First-principles data

| formula | case | functional | remark | result |
|---|---|---|---|---|
| low-density a-InGaZnO4 (ρ = 5.24 g/cm³) | Zn atom (bonded to 4 O; 2.03 Å from the defect) at an O vacancy (charge +2; the missing O was bonded to 1 Ga and 2 Zn; nearest metals Zn at 1.9 Å, Zn at 2.0 Å, Ga at 2.2 Å, Zn at 3.3 Å and Ga at 3.5 Å) | HSE06 on r2SCAN geometries | such values missed their lab check; a learned potential made the glass | ⁶⁷Zn NMR quadrupolar coupling parameter C_Q 27.6 MHz |
| amorphous In-Ga-Zn-O (In:Ga:Zn = 5:1:3) | Zn atom (bonded to 5 O; 3.62 Å from the defect) at interstitial H (charge -1; as a hydroxyl; nearest metals In at 2.4 Å, In at 2.6 Å, In at 2.6 Å, Ga at 2.7 Å and In at 3.0 Å) | r²SCAN | such values missed their lab check; a learned potential made the glass; the structure isn't a minimum in HSE06; it may ionize in a larger cell; metals trap two of the electrons, and in HSE06 such forms are almost never as stable as charge +1 | ⁶⁷Zn NMR quadrupolar coupling parameter C_Q 19.9 MHz; quadrupolar asymmetry 0.26 |
| amorphous In-Zn-O with In:Zn = 1:1 | Zn atom (bonded to 3 O; to 4 O without the defect; 1.76 Å from the defect) at an O vacancy (charge 0; the missing O was bonded to 3 In and 1 Zn; nearest metals Zn at 1.8 Å, In at 2.0 Å, In at 2.5 Å, In at 2.7 Å and Zn at 2.8 Å) | LAK on r2SCAN geometries | such values missed their lab check; a learned potential made the glass; the sign means little, as η is near 1 | ⁶⁷Zn NMR quadrupolar coupling parameter C_Q -11.7 MHz |
| amorphous Ga-Zn oxide (Ga:Zn = 1:5) | Zn atom (bonded to 4 O at 1.91 to 2.13 Å), defect-free, quenched sample 2 | r2SCAN with semicore states | such values missed their lab check; a learned potential made the glass | ⁶⁷Zn NMR quadrupolar coupling parameter C_Q 22.4 MHz |
| amorphous In-Ga-Zn oxide (In:Ga:Zn = 5:1:6) | Zn atom (bonded to 4 O at 1.88 to 2.01 Å), defect-free, quenched sample 4 | r²SCAN | such values missed their lab check; a learned potential made the glass | ⁶⁷Zn NMR quadrupolar coupling parameter C_Q 17.0 MHz; quadrupolar asymmetry 0.36 |
| amorphous In-Zn oxide (In:Zn = 2:1) | Zn atom (bonded to 4 O; 2.59 Å from the defect) at interstitial H (charge +1; as a hydroxyl; nearest metals In at 2.6 Å, Zn at 2.6 Å, In at 2.7 Å, In at 3.1 Å and In at 3.2 Å) | HSE06 on r2SCAN geometries | such values missed their lab check; a learned potential made the glass; includes a lasting rearrangement of the glass | ⁶⁷Zn NMR quadrupolar coupling parameter C_Q -21.3 MHz |
| amorphous In-Ga-Zn-O (In:Ga:Zn = 1:3:2) | Zn atom (bonded to 5 O; to 4 O without the defect; 3.66 Å from the defect) at interstitial H (charge -1; as H on metal; nearest metals Zn at 1.6 Å, In at 2.1 Å, Ga at 2.4 Å, Ga at 3.1 Å and Ga at 3.2 Å) | r²SCAN | such values missed their lab check; a learned potential made the glass; usually not the lowest form at this charge; includes a lasting rearrangement of the glass | ⁶⁷Zn NMR quadrupolar coupling parameter C_Q 19.8 MHz; quadrupolar asymmetry 0.21 |
| amorphous In-Ga-Zn-O (In:Ga:Zn = 2:1:1) | Zn atom (bonded to 4 O at 1.91 to 2.03 Å), no defects, quench #2 | LAK on r2SCAN geometries | such values missed their lab check; a learned potential made the glass | ⁶⁷Zn NMR quadrupolar coupling parameter C_Q 24.9 MHz |